Calculated properties

1. chalcopyrite-type zinc silicon diphosphide(110) surface, 5.7 Å thick film: HSE06@PBE CBM depth below vacuum 5.0 eV
2. Mn1 Se5 Zn4(11-20) surface in R3m, rhombohedral, 4.1 Å thick film: r²SCAN CBM depth below vacuum 3.6 eV
3. ordered Ga₀.₄Al₀.₆Sb(100) surface in Imm2, orthorhombic, 8.7 Å thick film: SCAN CBM depth below vacuum 4.0 eV
4. zinc-blende BeS in F-43m, (110) surface, 10.3 Å film: GGA-PBEsol CBM depth below vacuum 3.7 eV
5. orthorhombic tridymite (silicon(IV) oxide) in C222₁, orthorhombic, (110) slab, 4.4 Å thick film: GGA-PBEsol CBM depth below vacuum 3.0 eV; vs experimental value: SiO2 (phase not stated): electron affinity 0.9 eV
6. ordered ZrS₀.₅Se₁.₅ in Cm, monoclinic, sheet, 1L nanosheet: r2SCAN+D3(BJ) CBM depth below vacuum 5.2 eV
7. B1 O4 Sb1(100) surface in I-4, tetragonal, 9.6 Å thick film: HSE06@PBE CBM depth below vacuum 3.5 eV
8. Ge1 O4 Zr1(010) surface in P2₁/m, monoclinic, 3.7 Å thick film: GGA-PBE CBM depth below vacuum 3.9 eV
9. Cs3 F2 H1(001) surface in Immm, orthorhombic, 19.2 Å thick film: SCAN CBM depth below vacuum 0.3 eV
10. ordered Zr₀.₅Ti₀.₅O₂(100) surface in Pmn2₁, orthorhombic, 5.9 Å thick film: PBE+U CBM depth below vacuum 3.2 eV
11. S1 Se1 W1, sheet: GGA-PBE (remark: doubtful) CBM depth below vacuum 3.8 eV
12. Cd1 Hg1 S5 Zn3(11-20) surface in R3m, rhombohedral, 5.9 Å thick film: HSE CBM depth below vacuum 3.7 eV